First-principles data

At the HSE06-D3(BJ)//r²SCAN+rVV10 level, the etch step (*CH2)2(*O)SiF + HF(g) + HF(g) → (*CH2)(*O)SiF2 + *CH3 + HF(g) (HF breaking the Si-C back bond, with a second HF as the proton's relay; CH2 in place of two of the site's O neighbours) on hydroxylated (101) surface of α-cristobalite SiO$_{2}$ with 4.9 single silanol groups nm⁻² (surface area of 1.63 nm² per cell) (remark: r2SCAN+rVV10 missed its lab check on barriers) shows an activation energy from the adsorbed state of 2.69 eV, a TS energy relative to separated reactants of 1.54 eV and an activation energy of the reverse reaction, measured from the adsorbed products of 2.74 eV.
At the HSE06-D3(BJ)//r²SCAN+rVV10 level, the reaction AsH2C(CH3)3(g) → AsHC(CH3)3* + H* (dissociative adsorption) at neighbouring atoms of two dimers in one row (bare Si and bare Si) on clean Si(001)-(2×1) surface (A = 2.36 nm² per surface cell) (remark: r2SCAN+rVV10 missed its lab check on barriers; the path was followed in a higher electronic state) shows an activation energy from the adsorbed state of 0.40 eV, a transition state energy with respect to the isolated reactants of -1.35 eV and a barrier for the reverse reaction of 1.21 eV.